Computed values

* water-solvated [Zn(C$_{6}$H$_{6}$O$_{7}$)(H$_{2}$O)$_{3}$] complex, octahedral, singlet, ligand bound by 1 alcohol OH and 2 carboxyl O, protonated at carboxyl O and coordinated alcohol O; ligand, in any protonation state: citrate: B3LYP-D4/C-PCM with 12 explicit outer waters average Zn–O bond distance for coordinated carboxy groups 2.114 Å, mean bond length from Zn to the ligand's alcohol OH 2.174 Å, mean Zn–O(aqua) distance 2.108 Å, hydrogen-bond number N$_{HB}$ (donor: solute, acceptor: outer waters) 7, number of HOH···solute hydrogen bonds from the outer waters 7